At the r2SCAN+rVV10 shifted to the HSE06 gap level, monoclinic ordered CsLiPS<sub>3</sub> (No. 12) shows a n at 589 nm along the indicatrix axis 33° from the crystallographic c axis of 2.01, a refractive index at 589 nm for light polarized at 42° to a of 2.05 and a refractive index at 589 nm for light polarized along b of 2.11.

According to r2SCAN meta-GGA, tau-Hf<sub>3</sub>Ni<sub>20</sub>B<sub>6</sub> has a B<sub>0</sub> of 243 GPa.

At the r2SCAN meta-GGA level, Sr2MgZn2Sn2(PO4)4 (P1) shows an energy spacing of the two uppermost valence bands of 1.35 eV.

According to r2SCAN meta-GGA, orthorhombic MoNi<sub>4</sub>Cu<sub>2</sub> (No. 65) has a density of states at the Fermi energy of 0.71 per eV per atom.